formula  system  functional  lowest zone-center optical phonon frequency (negative if imaginary) [1/cm]
cubic antiperovskite Ca₃GeO  at 8 GPa  SOGGA11  121.2